Computed values

Crystal & Case & Functional & Remark & Result \\
\hline
gas-phase ion-pair formation e⁻ + ZnH(tBu) → Zn(tBu)⁺ + H⁻ + e⁻ & - & r²SCAN-D4//ωB97X-D3(BJ) & not checked against measurements & thermochemical threshold at 0 K 9.03 eV \\
low quartz (SiO$_{2}$) & S at the O position next to an O monovacancy, charge 0, atom: Si with 2 O at 1.62 to 1.63 Å, 1 S at 2.09 Å and 1 Si at 2.39 Å, 1.3 Å from the defect & r²SCAN ΔSCF & such values missed their lab check; the frozen core may make Si's shifts 10 to 20% too large & change in silicon 2p binding energy from its perfect-crystal value -1.07 eV; initial-state contribution to the Si 2p core-level shift relative to the perfect crystal -0.25 eV; screening contribution to the Si 2p binding-energy shift with respect to the pristine crystal -0.82 eV \\